DFT results

Within MACE-MPA-0 (machine-learned potential), Al₃NPAs in No. 156 is found to have a Voigt–Reuss–Hill shear modulus of 33.65 GPa, a Hill-averaged Young's modulus of 90.39 GPa, a single-crystal elastic constant C11 of 127.5 GPa, a single-crystal elastic constant C12 of 68.96 GPa, a single-crystal elastic constant C13 of 69.19 GPa and a single-crystal elastic constant C33 of 219.9 GPa.

Within PBEsol, beta-quartz-type FePO₄ (remark: not the ground state) is found to have a formation energy of -1.86 eV/atom. As measured, FePO4 (phase not stated) has a formation enthalpy of -299.6 kcal/mol (298 K).

A two-dimensional structure of tin magnesium oxide (SnMgO₂) (uniaxial strain of -3% parallel to the shortest primitive vector) was studied in PBE (remark: doubtful), where its ionization potential equals 3.54 eV.

FePt₃ intermetallic in No. 123 (uniaxial [001] strain of -1.6%) was studied in PBEsol, where its theoretical E_g equals 0.00 eV.